{"formula": "monoclinic zirconia", "case": "complex formed by Ga at the Zr position and Sc at the Zr position, charge -1, spin 1/2, about C1 symmetry, nucleus: Zr with 7 O at 2.05 to 2.28 Å, 2.28 Å from the atom with the most spin", "xc": "hybrid DFT (HSE06)", "remark": "this charge is never the stable one", "e²qQ/h (⁹¹Zr) [MHz]": -38.3, "EFG asymmetry (V_xx − V_yy)/V_zz": 0.51, "Voronoi atomic spin population ρ [electrons]": -0.012, "s-projected spin magnetization within the atom's PAW sphere [electrons]": -0.002, "integrated p spin density inside the atomic PAW sphere [electrons]": -0.001, "d contribution to the site's PAW-sphere spin magnetisation [electrons]": -0.009}